Formula	Space group	System	Theory	Remark	Result
ZrTiSe4	P2/m	-1% biaxial strain in the (100) plane	PBE+D3(BJ)	-	density of states within about 0.2 eV of the Fermi level 0.229 states/eV per atom; energy relative to the unstrained cell 1.970 meV/atom; mean in-plane stress, positive in tension -1.318 GPa
HfSnSe4	Cmmm	-	DFT-r2SCAN	-	density of states within about 0.2 eV of the Fermi level 0.133 states/eV per atom
orthorhombic In4Au	#68	-2% (010) biaxial strain	DFT-r2SCAN	-	density of states within about 0.2 eV of the Fermi level 0.394 states/eV per atom; mean in-plane stress, positive in tension -0.938 GPa
orthorhombic VHfN2	#44	at the lattice parameters of NbVN2	DFT-PBE	-	density of states within about 0.2 eV of the Fermi level 0.548 states/eV per atom; mean Fermi velocity 2.178 10⁵ m/s; spin polarisation near the Fermi level -12.48 %; largest spin moment on one atom 0.352 μB
rhombohedral Bi	R-3m	-	DFT (LDA)	doubtful	density of states within about 0.2 eV of the Fermi level 0.062 states/eV per atom
CrMnPAs	P3m1	-	DFT-PBEsol	-	density of states within about 0.2 eV of the Fermi level 0.796 states/eV per atom; mean Fermi velocity 2.941 10⁵ m/s; spin polarisation near the Fermi level 6.02 %; largest spin moment on one atom 2.075 μB
trigonal Cu2PtMn3Sb3	#156	-	DFT-PBE	-	density of states within about 0.2 eV of the Fermi level 0.392 states/eV per atom; spin polarisation near the Fermi level -11.38 %; largest spin moment on one atom 3.871 μB
orthorhombic nickel monogermanide	-	+1.6% [100] uniaxial strain, lateral dimensions fixed	DFT-r2SCAN	-	density of states within about 0.2 eV of the Fermi level 0.300 states/eV per atom; energy relative to the unstrained cell 2.600 meV/atom; uniaxial stress, positive in tension 3.907 GPa
hexagonal CrReS4	#187	-	r2SCAN+rVV10	-	density of states within about 0.2 eV of the Fermi level 0.644 states/eV per atom
AuAg2Bi2	Cmce	at 0.5 GPa	DFT-PBEsol	-	density of states within about 0.2 eV of the Fermi level 0.414 states/eV per atom
MoReP2Cl2	P-6m2	at 1 GPa	LAK	-	density of states within about 0.2 eV of the Fermi level 0.670 states/eV per atom
CaBi2Pb	P4/mmm	-0.5% uniaxial strain along [100]	DFT (LDA)	-	density of states within about 0.2 eV of the Fermi level 0.586 states/eV per atom; mean Fermi velocity 6.829 10⁵ m/s; energy relative to the unstrained cell 0.029 meV/atom; uniaxial stress, positive in tension -0.069 GPa
tetragonal PbBaGe2O6	#123	-	DFT-PBEsol	doubtful	density of states within about 0.2 eV of the Fermi level 0.024 states/eV per atom
nickeline (nickel monoarsenide)	-	-	DFT-PBEsol	-	density of states within about 0.2 eV of the Fermi level 0.560 states/eV per atom
tetragonal Al2GaMn2Si	#99	-	DFT-PBE	-	density of states within about 0.2 eV of the Fermi level 0.304 states/eV per atom; spin polarisation near the Fermi level -2.84 %; largest spin moment on one atom 1.941 μB
Sr2MoReO6	Fm-3m	-	DFT-PBEsol	-	density of states within about 0.2 eV of the Fermi level 0.340 states/eV per atom
monoclinic ordered NiSi0.25Ge0.75	#6	uniaxial strain ∥ [010]: +1%	DFT-PBE	-	density of states within about 0.2 eV of the Fermi level 0.330 states/eV per atom; uniaxial stress, positive in tension 0.650 GPa
MgCu6Zn	P4/mmm	+0.8% biaxial strain in the (110) plane	PBEsol+D3	-	density of states within about 0.2 eV of the Fermi level 0.298 states/eV per atom
monoclinic WNbN2Cl2	#8	-	PBE+D3(BJ)	-	density of states within about 0.2 eV of the Fermi level 0.305 states/eV per atom
MnFePd3Ni3	Pmm2	-	revPBE	-	density of states within about 0.2 eV of the Fermi level 0.690 states/eV per atom; spin polarisation near the Fermi level -38.84 %; largest spin moment on one atom 3.547 μB
Au2In	P63/mmc	at 15 GPa	PBE+D3(BJ)	-	density of states within about 0.2 eV of the Fermi level 0.213 states/eV per atom
tetragonal InGa2PBi2	#119	-	DFT-r2SCAN	-	density of states within about 0.2 eV of the Fermi level 0.082 states/eV per atom
hexagonal NbWSe2Te2	#187	-	DFT-r2SCAN	-	density of states within about 0.2 eV of the Fermi level 0.561 states/eV per atom
tetragonal Al4Ni3Pt	#123	uniaxial strain ∥ [110]: -3%	DFT-PBEsol	-	density of states within about 0.2 eV of the Fermi level 0.423 states/eV per atom; energy relative to the unstrained cell 5.412 meV/atom; uniaxial stress, positive in tension -4.232 GPa